Simulation summary

Task: estimate the r²SCAN result for B at the Σ9 (114)[1$\bar{1}$0] symmetric tilt grain boundary in fcc Ir (with 0.8 solute atoms per square nanometre) (remark: this method missed its lab check; a lower structure may exist).
Answer: lowest segregation energy E$_{seg}$,min with respect to the most stable solute site in bulk Ir (negative if bound) -1.68 eV